ωB97M-V//r2SCAN+rVV10 run on Hf(NEtMe)4 adsorbed on α-cristobalite SiO2(101) with 4.9 Si-CH3 per nm², coverage 0.61 per nm², intact (remark: not checked against measurements) finished: adsorption energy (negative if bound) = -0.77 eV
HSE06-D3//r2SCAN+rVV10 run on β-Si₃N₄(0001) surface bearing 6.0 NH₂ and 6.0 NH per nm², with adsorbed BH₃, coverage 0.67 per nm², intact (remark: not checked against measurements; counts from the monomer, though the vapour can be largely dimers) finished: adsorption energy (negative if bound) = -1.83 eV
ωB97M-V//r2SCAN+rVV10 run on tricarbonyl(1,3-cyclohexadiene)ruthenium adsorbed on 4H-SiC(0001), with one OH on each top Si atom, coverage 1.02 per nm², intact (remark: not checked against measurements; an idealized termination) finished: adsorption energy (negative if bound) = -0.66 eV
r2SCAN+rVV10 run on H₂O adsorbed on F-terminated Si(111), with one F on each top Si atom, coverage 0.87 per nm², intact (remark: not checked against measurements; an idealized termination) finished: adsorption energy (negative if bound) = -0.29 eV
optB88-vdW//rev-vdW-DF2 run on SiCl2I2 adsorbed on Si-terminated IrSi(011) (axes b < a < c) (remark: the same calculation in rev-vdW-DF2 missed its lab check) finished: adsorption energy (negative if bound) = -0.88 eV, formation energy (against HCl(g), SiH4(g), HI(g) and H2(g)) = -3.83 eV
r2SCAN+rVV10//rev-vdW-DF2 run on C₂H₂/γ-TiAl(110) (Al-terminated) (remark: the same calculation in rev-vdW-DF2 missed its lab check; the slab's lower magnetic state isn't used) finished: adsorption energy (negative if bound) = -2.85 eV, formation energy (against CH4(g) and H2(g)) = 2.06 eV
rev-vdW-DF2 run on NO on Ir(111) with 9.7 preadsorbed O atoms per nm², 1.03 nm² cell (remark: this method missed its lab check on clean surfaces; the layer rearranges into a higher form than its reference, and a lower one may exist; the search may have missed a lower arrangement of the layer) finished: adsorption energy (negative if bound) = -1.47 eV, change in adsorption energy from the clean surface (positive if weaker) = 0.77 eV
r2SCAN+rVV10 run on TiCl₄ on fluorinated α-Al₂O₃(0001) (5.1 terminal and 5.1 bridging F per nm²), coverage 0.73 per nm², intact (remark: not checked against measurements) finished: adsorption energy (negative if bound) = -0.87 eV
vdW-DF2 run on MeNH2 adsorbed on bare NiSi(010), in the setting Pnma, whose b is the shortest axis, coverage 0.89 per nm², intact (remark: not checked against measurements; the thin slab distorts; the surface is metastable, as it has a lower form) finished: adsorption energy (negative if bound) = -1.01 eV
HSE06-D3//r2SCAN+rVV10 run on AlMe2Cl adsorbed on hydroxylated monoclinic HfO2(-111), with 2.3 terminal OH and 2.3 bridging OH per nm², coverage 0.76 per nm², intact (remark: not checked against measurements; counts from the monomer, though the vapour can be largely dimers) finished: adsorption energy (negative if bound) = -2.59 eV
rev-vdW-DF2 run on RhH(CO)₄_ads on rhodium (111) (remark: this method missed its lab check; a bond is so stretched that an adsorbate may be little more than its pieces; some starts fell apart, so it may be short-lived) finished: adsorption energy (negative if bound) = -3.74 eV, formation energy (against Rh(s), CH4(g), H2O(g) and H2(g)) = 4.98 eV
RPBE//rev-vdW-DF2 run on H₂ on Mo(110) with 6.2 preadsorbed Br atoms per nm², 1.12 nm² cell (remark: the same calculation in rev-vdW-DF2 missed its lab check on clean surfaces) finished: adsorption energy (negative if bound) = -0.07 eV
RPBE-D3//r2SCAN+rVV10 run on GaMe3 adsorbed on bare Ge(100), with buckled dimers (p(2×2)), coverage 0.78 per nm², intact (remark: the same calculation in r2SCAN+rVV10 missed its lab check; distant slab atoms move, so it may depend on the cell's size; at best metastable, as a reacted form is lower in r2SCAN+rVV10) finished: adsorption energy (negative if bound) = -0.34 eV
rev-vdW-DF2 run on AlMe3 adsorbed on bare β-Mo2N(001), coverage 0.69 per nm², intact (remark: the same calculation in r2SCAN+rVV10 missed its lab check; counts from the monomer, though the vapour can be largely dimers; the surface is metastable, as it has a lower form) finished: adsorption energy (negative if bound) = -2.30 eV
r2SCAN+rVV10//rev-vdW-DF2 run on WOF₃_ads on tungsten (110) (remark: the same calculation in rev-vdW-DF2 missed its lab check) finished: adsorption energy (negative if bound) = -5.04 eV, formation energy (against W(s), HF(g), H2O(g) and H2(g)) = -4.94 eV
rev-vdW-DF2//r2SCAN+rVV10 run on atomic hydrogen adsorbate on unpassivated AlN(101̄0), coverage 1.08 per nm² (remark: not checked against measurements) finished: adsorption energy (negative if bound) = -2.62 eV, adsorption energy (against half a free H2 molecule) = -0.19 eV